Calculations on CoSrF6 (R-3) with r2SCAN+U yield a heat of formation of -2.72 eV atom⁻¹.

With r2SCAN meta-GGA, we obtain for La2NBr2F (Ibam) a volume of 22.3 Å³ per atom.